{"compound": "rhombohedral Pd₃Se₈(112̄0) surface", "space_group": "R3̄", "method": "r2SCAN", "work function φ [eV]": 5.18}